First-principles data

BH2N(C(CH3)(NCH3))(CH3) adsorbed on the Ru(10-11) surface by rev-vdW-DF2 → length of the longest N-C bond within the adsorbed species 1.48 Å, C–C bond length in the adsorbate 1.51 Å
hydroxylated α-Al2O3(0001) surface with 15.3 bridging OH groups per nm², adsorbed product of the step OH* + MeSO3H → O3SMe* + H2O, surface coverage 0.73 nm⁻² by r2SCAN on r2SCAN+rVV10 geometries (remark: the product may have lower forms) → adsorption-induced vacuum level shift ΔE_vac (relative to the surface without adsorbate) 0.61 eV
CCHCHCCHC* → CCHCHC* + CHC* on Rh(111) precovered with 4.0 N atoms/nm², surface cell area 1.01 nm² by optB88-vdW//rev-vdW-DF2 (remark: the same calculation in rev-vdW-DF2 missed its lab check on clean surfaces' barriers; the layer rearranges into a higher form than its reference, and a lower one may exist) → intrinsic activation energy of the surface step, from the adsorbed reactant 1.53 eV
bare CoSi2(111), ending in a Si-Co-Si trilayer, C atom (bonded to 4 Si of the surface) of reacted CF (split into C (on Si) and F (on Si)), coverage 0.91 per nm² by PBEsol ΔSCF on r2SCAN+rVV10 geometries (remark: not checked against measurements; other products may be lower) → ΔBE(C 1s) vs. C bonded to 4 H in gas-phase CH4, after adding the work function Φ of the adsorbate-free surface -2.71 eV
α-cristobalite SiO2(101) with 4.9 single silanols per nm², etch step (*O)3Si(OCH3) + HF(g) + H2O(g) → (*O)3SiF + CH3OH(g) + H2O(g) (HF replacing OCH3, with H2O as the proton's relay), 1.63 nm² cell by RPBE//r2SCAN+rVV10 (remark: not checked against measurements) → coadsorption energy E_coads of both reactant molecules (negative = bound) -0.86 eV, energy of reaction for infinitely separated reactants and products -0.45 eV, ΔEr for the most favorable site identified (isolated reactants → isolated products) -0.52 eV, reaction energy before product desorption (relative to isolated reactants) -0.76 eV, ΔE_des for removal of both gas-phase products 0.31 eV
Pca2_1 ZrO2:(Ga,Sc) with 6.25% Ga and 6.25% Sc on the cation sublattice and 3.12% charge-compensating V_O on the O sublattice, zero stress, single Zr28Ga2Sc2O62 SQS cell, homogeneous polarization switching with polar and spacer layers interchanged by r2SCAN+rVV10 (remark: the polar phase is strongly distorted) → anion switching displacement relative to the cations (mean) 0.435 Å, effective charge per anion over the polarization reversal path -1.97 e
1.85 at.% B-substituted Ge (Fd-3m, impurity density 8.1×10²⁰ cm⁻³), periodic charge-neutral doping, pristine r2SCAN lattice constants, SOC not included, using the L-valley conduction band edge by HSE06 on r2SCAN geometries (remark: not checked against measurements) → zone-folding-corrected Fermi velocity ratio vF(doped)/vF(undoped band) 1, unfolded spectral weight at the Fermi level 99 %, B-derived fraction of the band at the Fermi level EF 1.4 %, Fermi-surface band character from the original atom on the dopant site, before substitution 1.9 %
O diffusion along the coincidence interface of Rh(111) with O-terminated α-quartz SiO2(0001), lattices matched 13:4 by surface cells, in-plane rotation 13.9°, SiO2 lattice strained to fit by -1.5% and -1.5% by r²SCAN (remark: this method missed its lab check; an idealized interface) → excess energy of O on a substitutional site over the most favorable O configuration there 0.16 eV, energy difference between interstitial O and the most stable state of O there 0.00 eV
Hf0.5Zr0.5O2 in the polar orthorhombic Pca2_1 structure with Al replacing 6.25% of the cations and O vacancies on 1.56% (compensating) and 3.12% (uncompensated) of the O sites, σ = 0, Hf15Zr15Al2O61 SQS (one configuration), monodomain, direction 1 = longest axis, direction 3 = +P defined from the fluorite structure by r²SCAN (remark: not checked against measurements) → d33,f piezo coefficient of a clamped thin film (c-axis direction) -4.53 pm/V
6-atom W cluster on TiN(111), with a full layer of O in the places of the next N, and H on one O in three, lowest-energy geometry found, no chemical reaction with the support by GGA-PBEsol (remark: the same calculation in r2SCAN+rVV10 missed its lab check; a larger cell may hold a lower, longer shape; rests on an intact structure that is metastable against reacting with the surface; an idealized termination) → energy per atom to break the cluster up completely into isolated adatoms on the surface 2.38 eV, energy required to detach a single atom from the cluster onto the bare surface as an isolated adatom 3.97 eV, energy per atom relative to the bulk metal 3.10 eV, cohesive energy per atom of the adsorbed cluster, including its bonding to the surface, vs. free atoms (positive = bound) 6.04 eV, splitting energy into 4-atom + 2-atom adsorbed clusters 7.37 eV, splitting energy into 3-atom + 3-atom adsorbed clusters 7.40 eV
non-crystalline Ta2O5 with 4.7 surface OH groups per square nanometer, reaction O-H* + Hf(MeCp)2Me2 → O-Hf(MeCp)2Me* + CH4 (Hf(MeCp)2Me2 = dimethylbis(methylcyclopentadienyl)hafnium), 1.27 nm² supercell by ωB97M-V//r2SCAN+rVV10 (remark: not checked against measurements; one patch of a glass that a learned potential made; the slab has a lower form) → energy change of reaction from isolated reactants to adsorbed products -3.32 eV, reaction energy including product desorption, relative to the separated reactants -3.04 eV, desorption energy E_des of the gas-phase product 0.27 eV
clean Cu(111) compared with amorphous HfO2 with an OH density of 6.7 nm⁻², initial uptake of methoxo(methyl)bis(methylcyclopentadienyl)hafnium after the inhibitor pyridine (100 Pa; a layer with a one-molecule gap in each cell wherever it stays), under 10 Pa of precursor by transition-state theory on r2SCAN+rVV10 (no better than guessing on published processes) (remark: this method missed its lab check on sticking probabilities; first steps on ideal surfaces, not a film's selectivity; one patch of a glass that a learned potential made; the limits are for a further step that takes 1 s or no time; this approach missed its lab check on selectivity; uptake on Cu(111) may be too low; uptake on HfO2 may be too low) → lower bound on log10 of the ratio of uptake rates, Cu(111) to HfO2, at 150 °C -22.9, lower bound on log10 of the ratio of uptake rates, Cu(111) to HfO2, at 250 °C -19.6, lower bound on log10 of the ratio of uptake rates, Cu(111) to HfO2, at 350 °C -2.9, upper bound of log_10(r_Cu(111)/r_HfO2), r = uptake rate, at 150 °C -8.6, upper bound of log_10(r_Cu(111)/r_HfO2), r = uptake rate, at 250 °C -6.5, upper bound of log_10(r_Cu(111)/r_HfO2), r = uptake rate, at 350 °C 1.4
half-Heusler MgPdSb (F-43m) by r²SCAN (remark: not checked against measurements) → Mg s-state weight in the summed PDOS at EF 2 %, percentage Mg p character of the projected density of states at the Fermi level 4 %, Pd s-state weight in the summed PDOS at EF 3 %, percentage Pd p character of the projected density of states at the Fermi level 7 %, Pd d contribution to the projected density of states at the Fermi level 23 %, Sb s-state weight in the summed PDOS at EF 3 %
pristine Mo(110), reaction MoCp2H2 → MoH(C5H5)2* + H* (MoCp2H2 = bis(cyclopentadienyl)dihydridomolybdenum) at a full inhibitor layer of aniline (bound by aniline → C6H6N* + ½ H2; 2.6 per nm²), less one molecule per cell,, 1.54 nm² supercell by r2SCAN+rVV10 → Bader net atomic charge of the reacting H at the saddle point -0.43 e
monoclinic InGaZnO4 (IGZO) (P2/m, No. 10), Al–vacancy defect pair (Al(Zn)–V(In)), ordered cations, ground-state configuration in each charge state by DD-r2SCAN (remark: not checked against measurements) → min eig(Pij), elastic dipole tensor, q = -2, EF − E_VBM = 0 (positive for expansion) -7.6 eV, intermediate principal double-force moment of the defect (elastic dipole, positive = expansive), charge -2, Fermi level at the top of the valence band -4.3 eV, maximum eigenvalue of the elastic dipole tensor Pij for q = -2 and EF = E_VBM (positive = expansive) -3.4 eV
single N-for-Sc substitution 4.9 Å under the mixed Al–Sc termination of Al3Sc(111), relaxed N position: off-site by RPBE on rescaled rev-vdW-DF2 geometries (remark: the same calculation in rev-vdW-DF2 missed its lab check on pure metals) → substitution energy of N for Sc (N referenced to gas-phase NH3 minus 3/2 H2, Sc to solid Sc) 2.70 eV
cubic RuSi (ruthenium monosilicide) (Pm-3m, No. 221), V_Ru–V_Si complex by r2SCAN + transition-state theory with r2SCAN vibrations (remark: this method missed its lab check on diffusion in compounds) → log10(D_defect / cm² s⁻¹) at 300 °C -25.3
aqueous cleavage of the P-O bond of PO(OH)2-OPO(OH)2 (a cluster model of phosphosilicate glass) by HF with H3O⁺, explicit solvation by 3 extra waters, 1 molar etchant in preassociated form, associative channel by PBE0-D3(BJ)/SMD//B3LYP-D4 (remark: this method missed its lab check; in ωB97M-V/SMD it lies below a neighboring minimum, so is no barrier from that side) → Gibbs free energy change from the isolated reactants to the second transition state (hydrogen transfer) at 25 °C 37.0 kJ/mol
gaseous SbI2 by ωB97M-V//PBE0-D3(BJ) → spin multiplicity of the lowest-energy spin state 2
the gas-phase dissociative ionization e⁻ + SiH3(tBu) → SiH2(tBu)⁺ + H + 2 e⁻ by CCSD(T)//ωB97X-D3(BJ) (remark: not checked against measurements) → Eth (thermochemical, 0 K) 10.84 eV
a-ZrO2, one Ne atom by r2SCAN on r2SCAN+rVV10 geometries (remark: not checked against measurements; a learned potential made the glass) → ΔE_sol (free gas → lowest-energy site, negative if exothermic, median over 5 cells) 0.44 eV
TiO2:N,F (rutile, 1 N_O + 1 F_O in 16 f.u.), lowest arrangement found, stress-free, space group Fmm2, the ideal rutile cell's axes a ≤ b, single domain at 0 K and fixed strain by r2SCAN+rVV10 with PBEsol's Born charges and ε∞ (remark: this method missed its lab check; functionals disagree over twofold along one direction; functionals disagree on how polar it is; the cell is polar, so this may be a frozen ferroelectric's response; undoped rutile TiO2 comes out much too soft) → minimum principal static relative permittivity 163, principal static dielectric constant ε2 (ε1 ≤ ε2 ≤ ε3) 431, static dielectric constant κ along the highest-permittivity principal axis 1240
clean Si(100) surface with the p(2×2) buckled-dimer reconstruction, one impact of a neutral 50 eV Ar atom, incident at 75° from the normal, on a line that passes 1.56 Å from Si at the top and 1.55 Å from Si 0.7 Å below the top, slab at 0 K, depths below the host's highest atom, negative above it by r2SCAN molecular dynamics (remark: one trajectory, not a mean) → Ek(slab) after 132.9 fs 2.64 eV, Ek(slab) after 173.7 fs 2.63 eV
Pca2_1 Hf0.5Zr0.5O2 (100) slab in vacuum (4 cation layers), P ∥ c, alternating Hf/Zr planes, 2 H2O(ads)/26 Å² on each face by r2SCAN+rVV10 (remark: not checked against measurements) → layer-averaged bond length for cation layer 1 (layer 1 at the positive polar face) 2.138 Å, layer-averaged bond length for cation layer 2 (layer 1 at the positive polar face) 2.139 Å, layer-averaged bond length for cation layer 3 (layer 1 at the positive polar face) 2.137 Å, layer-averaged bond length for cation layer 4 (layer 1 at the positive polar face) 2.133 Å
one Hf atom on free-standing monolayer h-BN with a four-atom hole (one N and its three neighbours) whose 6 rim atoms each carry one H by rev-vdW-DF2 on r2SCAN+rVV10 geometries (remark: not checked against measurements; a trap on the path costs more to leave) → barrier to cross the sheet from its landing position 1.11 eV
Pca2_1 Hf0.5Zr0.5O2 (001) slab in vacuum (6 cation layers), polar axis c, Hf and Zr in alternate planes, 1×2 cell, with 2 × (OH⁻ added on the positive face and H⁺ added on the negative face), doped with 1 Ge for Hf per 53 Å² cell, dopants in the middle layers by one-shot HSE06 on r2SCAN+rVV10 orbitals and geometries (remark: not checked against measurements; sensitive to the arrangement of H; the k-mesh can miss a band edge) → ionisation potential at the positive polar surface 7.69 eV, ionization potential of the negatively polarized surface 6.25 eV, E_vac − E_CBM at the positive polar face 2.80 eV, electron affinity (EA) on the face with negative polarisation charge 1.36 eV, theoretical energy gap (counting any surface states) 4.9 eV
silicon impurity at the CSL Σ9 (114)[1-10] symmetric tilt boundary in fcc iridium, one Ir atom replaced by solute per 1.25 nm² of GB, 2.7 Å from the boundary plane by r²SCAN (remark: this method missed its lab check) → segregation energy relative to a substitutional site in bulk Ir (negative = favorable segregation) -0.68 eV
the gas-phase reaction GeEt2 → GeHEt + C2H4 by PBE0-D3(BJ) → magnitude of the imaginary frequency at the transition state 634 cm-1, dTS(C-H), breaking bond 1.789 Å, dTS(Ge-C), breaking bond 2.127 Å, transition-state Ge-H bond length (bond being formed) 1.627 Å
the reaction Zn(C2H5)F* → Zn(C2H5)* + F* on W(110) by optB88-vdW//rev-vdW-DF2 (remark: this method puts whole depositions too far uphill; an adsorbate has partly split) → reaction energy E_rxn, non-interacting separate adsorbates -0.15 eV
aqueous half-reaction [FeCl4]⁻ + e⁻ ⇌ [FeCl4]²⁻ by LC-ωPBE-D3(BJ)/SMD//B3LYP-D4 with no outer waters and a literature proton hydration energy (remark: the same calculation in ωB97M-V/SMD missed its lab check; the method's mean absolute error on like measurements is 0.44 V) → standard half-cell reduction potential versus SHE 0.61 V
rocksalt magnesia, Zr-on-Mg substitution, energetically preferred configuration in each charge state by HSE06 (remark: the supercell may bias an open shell's anisotropy; not checked against measurements) → E_f(strained) − E_f(unstrained) for q = +1 at EF = E_VBM, hydrostatic ΔV/V0 = -1.5% 149 meV, E_f(strained) − E_f(unstrained) for q = +1 at EF = E_VBM, hydrostatic ΔV/V0 = +1.5% -141 meV, strain-induced change in formation energy of the defect in charge state +1 with the Fermi level at the valence band maximum, most favourable orientation, (001) biaxial strain of -2% 319 meV, strain-induced change in formation energy of the defect in charge state +1 with the Fermi level at the valence band maximum, most favourable orientation, (001) biaxial strain of +2% -268 meV, E_form(ε = -1%) − E_form(ε = 0), uniaxial σ ∥ [110], q = +1, EF = EV, lowest-energy orientation 89 meV, E_form(ε = +1%) − E_form(ε = 0), uniaxial σ ∥ [110], q = +1, EF = EV, lowest-energy orientation -34 meV
isolated Mo atom on free-standing monolayer 1H-MoS2 stretched biaxially by 6%, with two closest-spaced S vacancies on opposite faces by r2SCAN+rVV10 (remark: this method missed its lab check) → binding energy at the most stable site, relative to the free atom (positive = bound) 5.33 eV, transition-state energy for penetration relative to the free atom -4.16 eV, ΔE at the most stable site vs. bulk Mo 0.66 eV, energy of the penetration transition state referenced to bulk Mo 1.83 eV, most favourable site energy, adatom on the perfect sheet taken as zero -3.27 eV, saddle-point energy for permeation through the sheet, relative to an adatom on the pristine sheet -2.11 eV